Calculated properties

ferroelectric orthorhombic hafnium dioxide, Si-on-Hf substitution adjacent to a Si-on-Hf substitution, charge -1, spin 1/2, about C1 symmetry, nucleus: Hf with 7 O at 2.05 to 2.68 Å, 3.24 Å from the atom with the most spin by r2SCAN on HSE06 geometries (remark: this charge is never the stable one; the electron may be partly the host's own) -> net spin on the atom (in its Voronoi cell) 0.006 electrons
bare WC(0001), ending in W, ordered monolayer of the thiol C6H6S (R-SH → RS* + ½ H2, R = phenyl), 3.42 molecules per nm², 1 per cell by r2SCAN+rVV10 on rev-vdW-DF2 geometries (remark: this kind of calculation missed its lab check; such changes were mostly too negative; a ring has leant over, and binds through its carbons) -> change in work function on coating -2.20 eV
fluorine substituting for oxygen in amorphous indium gallium zinc oxide (In:Ga:Zn = 1:1:2) by HSE06 (relaxed in HSE06) (remark: a learned potential made the glass; not checked against measurements; a lower hop is often missed; one hop doesn't show how mobile it is; the sites that gave a value needn't be typical) -> standard deviation over sites of the lowest single-hop barrier (charge +1, F moves to another place) 0.46 eV
elemental silicon (Si), In substitutional adjacent to a Te substitutional, charge 0, spin 1/2, about C3v symmetry, nucleus: Te with 3 Si at 2.60 to 2.61 Å and 1 In at 2.85 Å, part of the defect, 2.6 Å from the atom with the most spin by r2SCAN on HSE06 geometries (remark: the cell is far too small for this state; the isotropic part lacks core polarization; in a test radical the isotropic part was over 25% off the all-electron value) -> isotropic ¹²⁵Te hyperfine coupling a -2188 MHz, axial ¹²⁵Te hyperfine coupling b (A∥ = a + 2b) -34.6 MHz